Simulation summary

orthorhombic Al4CoLa (#51), p-type carriers by r2SCAN + spin-orbit coupling (remark: The undoped crystal's own electrons and holes change the coefficient by 10 μV/K or more up to 10²⁰ per cm³ at 300 K, up to 10²¹ at 600 K and up to 10²¹ at 900 K, and the second set's often at heavier doping and lower temperature too. Those values, of which some even have their sign reversed, hang on the overlap, and on giving electrons and holes the same relaxation time. HSE06 gives these bands no gap) -> highest power factor over relaxation time (300 K) 1.5 ×10¹⁰ W/(m K² s), highest power factor over relaxation time (600 K) 3.1 ×10¹⁰ W/(m K² s), highest power factor over relaxation time (900 K) 3.7 ×10¹⁰ W/(m K² s)
rock salt scandium monophosphide, p-type carriers by r2SCAN + spin-orbit coupling (remark: The undoped crystal's own electrons and holes change the coefficient by 10 μV/K or more up to 10²¹ per cm³ at 300 K, up to 10²¹ at 600 K and up to 10²¹ at 900 K, and the second set's often at heavier doping and lower temperature too. Those values, of which some even have their sign reversed, hang on the overlap, and on giving electrons and holes the same relaxation time. r2SCAN can close a real gap. HSE06 gives these bands no gap) -> highest power factor over relaxation time (900 K) 0.0080 ×10¹⁰ W/(m K² s)
rhombohedral In2ScYO6 (#146), p-type carriers by r2SCAN + spin-orbit coupling -> highest power factor over relaxation time (300 K) 30 ×10¹⁰ W/(m K² s), highest power factor over relaxation time (600 K) 34 ×10¹⁰ W/(m K² s), highest power factor over relaxation time (900 K) 34 ×10¹⁰ W/(m K² s)
trigonal VSrAsO6 (#163), conduction electrons by r2SCAN + spin-orbit coupling -> highest power factor over relaxation time (300 K) 9.6 ×10¹⁰ W/(m K² s), highest power factor over relaxation time (600 K) 17 ×10¹⁰ W/(m K² s), highest power factor over relaxation time (900 K) 21 ×10¹⁰ W/(m K² s)
orthorhombic TaCu3Te2Se2 (#35), conduction electrons by HSE06 + spin-orbit coupling -> highest power factor over relaxation time (300 K) 15 ×10¹⁰ W/(m K² s), highest power factor over relaxation time (600 K) 30 ×10¹⁰ W/(m K² s), highest power factor over relaxation time (900 K) 36 ×10¹⁰ W/(m K² s)
monoclinic NbSnF7 (#11), conduction electrons by HSE06 + spin-orbit coupling (remark: The electrons are so heavy that they may hop rather than move in bands, which the calculation assumes) -> highest power factor over relaxation time (300 K) 9.4 ×10¹⁰ W/(m K² s), highest power factor over relaxation time (600 K) 11 ×10¹⁰ W/(m K² s), highest power factor over relaxation time (900 K) 8.7 ×10¹⁰ W/(m K² s)
tetragonal Hf2Ba3S7 (#139), p-type carriers by r2SCAN + spin-orbit coupling (remark: The undoped crystal's own electrons and holes change the coefficient by 10 μV/K or more up to 10¹⁸ per cm³ at 900 K, and the second set's often at heavier doping and lower temperature too. Those values hang on the gap, and on giving electrons and holes the same relaxation time. r2SCAN usually makes a gap too narrow. HSE06 gives these bands a gap of 1.49 eV) -> highest power factor over relaxation time (with a coefficient of at least 100 microvolt per K, 300 K) 8.9 ×10¹⁰ W/(m K² s)
monoclinic magnesium metaphosphate (#15), conduction electrons by HSE06 + spin-orbit coupling -> highest power factor over relaxation time (300 K) 3.0 ×10¹⁰ W/(m K² s), highest power factor over relaxation time (600 K) 8.2 ×10¹⁰ W/(m K² s), highest power factor over relaxation time (900 K) 15 ×10¹⁰ W/(m K² s)